Calculated properties

K2Mn2Ta4O13 (C2/m); DFT (r2SCAN); largest atomic spin magnetic moment 4.520 μB
rhodochrosite (MnCO3); DFT (r2SCAN); largest atomic spin magnetic moment 4.551 μB; vs measured: ordered moment = 5 μB (calcite, for Mn)